At the PBEsol level, the band of the scissor of NH2 bonded to Hf and Si (one mode per cell) at the reacting site after the step N-H* + HfCl4 → N-HfCl3* + HCl on Si(100)-(2×1), with one NH2 and one H on each dimer, and every NH2 on the same side of the row (1.2 nm² cell) (remark: the product may have lower forms) shows a vibrational frequency in the harmonic approximation of 1463 1/cm.